Co5Ga6 (Immm) / r2SCAN meta-GGA / states at the Fermi level per eV per atom of its element (Co 3d): 0.63 / states at the Fermi level per eV per atom of its element (Ga 4s): 0.014 / states at the Fermi level per eV per atom of its element (Ga 4p): 0.16
Y<sub>3</sub>Fe<sub>8</sub>Al (R3m, rhombohedral) / r2SCAN meta-GGA / states at the Fermi level per eV per atom of its element (Y 4d): 0.44 / states at the Fermi level per eV per atom of its element (Fe 3d): 0.59 / states at the Fermi level per eV per atom of its element (Al 3p): 0.38
Hf<sub>3</sub>RhSi<sub>3</sub> (Cmcm, orthorhombic) / r2SCAN meta-GGA / states at the Fermi level per eV per atom of its element (Hf 5d): 0.38 / states at the Fermi level per eV per atom of its element (Rh 4d): 0.32 / states at the Fermi level per eV per atom of its element (Si 3p): 0.063
PrMgRh (Pnma) / r2SCAN meta-GGA / states at the Fermi level per eV per atom of its element (Pr 5d): 0.70 / states at the Fermi level per eV per atom of its element (Rh 4d): 0.24
Ba<sub>4</sub>GaSn<sub>3</sub> (Pmm2, orthorhombic) / r2SCAN meta-GGA / states at the Fermi level per eV per atom of its element (Ba 5d): 0.38 / states at the Fermi level per eV per atom of its element (Ga 4s): 0.015 / states at the Fermi level per eV per atom of its element (Ga 4p): 0.91 / states at the Fermi level per eV per atom of its element (Sn 5s): 0.010 / states at the Fermi level per eV per atom of its element (Sn 5p): 0.15
Zr<sub>6</sub>Zn<sub>5</sub>Al (Immm, orthorhombic) / r2SCAN meta-GGA / states at the Fermi level per eV per atom of its element (Zr 4d): 0.89 / states at the Fermi level per eV per atom of its element (Zn 3d): 0.012 / states at the Fermi level per eV per atom of its element (Al 3p): 0.20
Mg<sub>4</sub>AgIn<sub>2</sub> (Cmmm, orthorhombic) / r2SCAN meta-GGA / states at the Fermi level per eV per atom of its element (Ag 4d): 0.033 / states at the Fermi level per eV per atom of its element (In 5s): 0.10 / states at the Fermi level per eV per atom of its element (In 5p): 0.56
Ti<sub>2</sub>Fe<sub>3</sub>Sn<sub>2</sub> (R3m, rhombohedral) / r2SCAN meta-GGA / states at the Fermi level per eV per atom of its element (Ti 3d): 0.49 / states at the Fermi level per eV per atom of its element (Fe 3d): 1.04 / states at the Fermi level per eV per atom of its element (Sn 5s): 0.014 / states at the Fermi level per eV per atom of its element (Sn 5p): 0.22
Y3Ru2Cu (P4/mmm) / r2SCAN meta-GGA / states at the Fermi level per eV per atom of its element (Y 4d): 0.47 / states at the Fermi level per eV per atom of its element (Ru 4d): 0.47 / states at the Fermi level per eV per atom of its element (Cu 3d): 0.096
Mg₄ScLa (Cm) / r2SCAN meta-GGA / states at the Fermi level per eV per atom of its element (La 5d): 1.15 / states at the Fermi level per eV per atom of its element (La 4f): 0.11 / states at the Fermi level per eV per atom of its element (Sc 3d): 1.28
HfNb<sub>3</sub>Cr<sub>8</sub> (P3m1, trigonal) / r2SCAN meta-GGA / states at the Fermi level per eV per atom of its element (Hf 5d): 0.23 / states at the Fermi level per eV per atom of its element (Nb 4d): 0.40 / states at the Fermi level per eV per atom of its element (Cr 3d): 0.63
BaZn3Al3 (P21/m) / r2SCAN meta-GGA / states at the Fermi level per eV per atom of its element (Ba 5d): 0.59 / states at the Fermi level per eV per atom of its element (Zn 3d): 0.009 / states at the Fermi level per eV per atom of its element (Al 3p): 0.29